[r2SCAN] Heusler Cu2HfAl (Fm-3m): real part of the dielectric function at 633 nm = -1.4, ε2 at 633 nm = 19
[r2SCAN] VCr4Ga (C2/m): ωp = 2.82 eV, Fermi velocity vF (rms) = 3.07 ×10⁵ m/s, ρ·λ = 22.1 ×10⁻¹⁶ Ω m², lowest Drude plasma frequency = 1.59 eV, ħω_p (max) = 3.83 eV, resistivity–mean free path product along the best axis = 13.3 ×10⁻¹⁶ Ω m²
[r2SCAN] Y-Ni-Au compound YNi₄Au (F4̄3m): average Bader charge of Y = 1.69 e, average Bader charge of Ni = -0.24 e, average Bader charge of Au = -0.72 e
[r2SCAN] Mg4RhIrSn2 (P-6m2): electronic density of states N(EF) with SO coupling = 0.35 per eV per atom
[HSE06] Y₄SiTe₂S (P2/m): calculated fundamental gap including spin–orbit effects = 0.00 eV
[r2SCAN] Mg2WIr5B2 (P4/mbm): cell volume per atom = 13 Å³ per atom
[r2SCAN] BaPt2Si (Pnma): reflectance at a wavelength of 450 nm = 37 %, reflectance at a wavelength of 550 nm = 47 %, reflectance at a wavelength of 633 nm = 51 %, reflectance at a wavelength of 650 nm = 52 %
[r2SCAN] Ca2Pt7Si12 (P-3): minimum Pt–Si interatomic distance = 2.43 angstrom, minimum Ca–Si interatomic distance = 3.08 angstrom